DFT results

When an H atom (of a hydroxyl; nearest O at 0.967 and 2.33 Å; its O has Ga at 1.91 Å (which has 5 O), In at 2.31 Å (3 O)) at interstitial H (charge -1; as a hydroxyl; nearest metals Ga at 2.4 Å, In at 2.6 Å, Ga at 2.7 Å, Ga at 2.9 Å and Zn at 3.1 Å) in amorphous InGaZnO4 generated with a cooling rate of 3 K/ps is calculated with LAK on r2SCAN geometries (remark: such values missed their lab check, which had only other elements; a learned potential made the glass; metals trap two of the electrons, and in HSE06 such forms are almost never as stable as charge +1), the C_Q (e²qQ/h) of ²H is 0.298 MHz and the quadrupole asymmetry parameter η is 0.07.